single Sn adatom on the Ru(0001) surface by transition-state theory on PBEsol with r2SCAN+rVV10's prefactor (remark: the same calculation in r2SCAN+rVV10 missed its lab check on barriers; only a scale, as the barrier is under 3 kT) => rate per path of hopping in the easiest direction (250 °C) 1.6e+11 s⁻¹, rate per path of hopping in the easiest direction (400 °C) 2.7e+11 s⁻¹